Computed values

r²SCAN with spin–orbit coupling gives electrons as charge carriers in dysprosia (space group Ia-3) a (S²σ/τ)_max at T = 300 K of 2.8 ×10¹⁰ W/(m K² s), a (S²σ/τ)_max at T = 600 K of 7.7 ×10¹⁰ W/(m K² s) and a (S²σ/τ)_max at T = 900 K of 13 ×10¹⁰ W/(m K² s).

DFT-r2SCAN gives potassium gallium sulfate (space group C2/m) an upper limit of the phonon spectrum of 1300 cm-1, a frequency of the uppermost LO branch as q → 0 of 1299 cm-1, a mean vibrational frequency of 494 cm-1, a Debye temperature θ_D from the average phonon frequency of 948 K, a widest phononic band gap of 299 cm-1 and a zero-point vibrational energy (ZPVE) of 91.9 meV/atom.